Calculated properties

Within rev-vdW-DF2//r2SCAN+rVV10, the etch step (*Ge)2(*GeF)GeF + HCl(g) → (*Ge)2GeClF + *GeHF (HCl breaking the Ge-Ge dimer bond) on Ge(100)-(2×1), with one F on each dimer atom (1.28 nm² cell) (remark: r2SCAN+rVV10 missed its lab check on barriers) is found to have an activation barrier relative to the adsorbed reactants of 0.92 eV, a transition-state energy relative to the separated reactants of 0.62 eV, a backward barrier of 1.53 eV and an Ea,overall (largest value of later-state energy minus earlier-state energy) of 0.92 eV. The etch step (*O)2SiF2 + HF(g) + H2O(g) → (*O)SiF3 + *OH + H2O(g) (HF breaking the Si-O back bond, with H2O as the proton's relay; once the site has reacted with 1 HF) on a-SiO2 with 4.1 F atoms/nm² (at the Si that starts bonded to F at 1.56, F at 1.57, O at 1.60 and O at 1.60 Å, whose 1.60 Å bond breaks, 1.45 nm² cell) was studied in HSE06-D3(BJ)//r2SCAN+rVV10 (remark: r2SCAN+rVV10 missed its lab check on barriers; a barrierless path may exist; a higher saddle may lie on the way; one patch of a glass that a learned potential made; one site of one small amorphous model; the saddle covers only a later part of the step; the surface is metastable, as it has a lower form), where its activation barrier relative to the adsorbed reactants equals 0.25 eV, its transition-state energy relative to the separated reactants equals -0.63 eV and its overall reaction barrier, taken as the greatest climb from any state to a later one on the energy profile including desorption equals 0.52 eV.